| Formula | System | Theory | Remark | Fermi level, counted upwards from the conduction band minimum, at which the ion takes two electrons and parts into a neutral O vacancy and a distant ion (charge +1) [eV] |
|---|---|---|---|---|
| one Cl atom replacing one O atom in a-InGaZnO₄ at a reduced density of 5.24 g/cm³ | parent site O, CN = 3: Ga (1.82 Å), In (2.15 Å), In (2.19 Å) | HISS | a learned potential made the glass; not checked against measurements; one site in one model | 0.13 |
| Cl-for-O substitution in amorphous In-Ga oxide with 1 In to every 5 Ga | O site, first coordination shell in the undefected structure: 2 Ga (1.85, 1.86 Å) + 1 In (2.18 Å) | HSE06 (relaxed in HSE06) | a learned potential made the glass; not checked against measurements; one site in one model | 0.21 |
| F on O's site in amorphous In-Ga oxide (In:Ga = 2:1) | at an O site originally bonded to Ga at 1.87 Å, Ga at 1.89 Å, In at 2.41 Å, In at 2.47 Å | DFT-HSE06 | a learned potential made the glass; not checked against measurements; one site in one model; includes a lasting rearrangement of the glass | 0.97 |
| substitutional F at the O site in a-InGaZnO with In:Ga:Zn = 2:1:3 | at the oxygen site bound to zinc at 1.98 and 2.08 Å and to indium at 2.17 and 2.22 Å prior to defect formation | DFT-r2SCAN | a learned potential made the glass; not checked against measurements; one site in one model | 1.22 |
| substitutional F at the O site in a-InGaZnO with In:Ga:Zn = 2:3:1 | parent site O, CN = 3: Ga (1.83 Å), In (2.01 Å), In (2.33 Å) | DD-PBE0 | a learned potential made the glass; not checked against measurements; one site in one model | -0.57 |
| F-for-O substitution in amorphous Ga-Zn oxide with 2 Ga to every 1 Zn | O site, d(Ga–O) = 1.84, 1.86, 1.89 Å in the defect-free cell | DD-PBE0 | a learned potential made the glass; not checked against measurements; one site in one model; a lower form exists | -0.27 |
| Cl-for-O substitution in amorphous Ga-Zn oxide with 5 Ga to every 1 Zn | O site, d(Ga–O) = 1.79, 1.88, 1.91 Å in the defect-free cell | DFT-HSE06 | a learned potential made the glass; not checked against measurements; one site in one model | -0.83 |
| Cl-for-O substitution in amorphous Ga-Zn oxide with 1 Ga to every 5 Zn | O site originally coordinated by Ga (1.82 Å) and three Zn (1.94, 2.07 and 2.11 Å) | DD-PBE0 | a learned potential made the glass; not checked against measurements; one site in one model | -0.74 |
| Cl on O's site in amorphous In-Zn oxide (In:Zn = 1:3) | at an O site originally bonded to Zn at 1.97 Å, Zn at 1.99 Å, Zn at 2.06 Å, In at 2.22 Å | DD-PBE0 | a learned potential made the glass; not checked against measurements; one site in one model | 0.66 |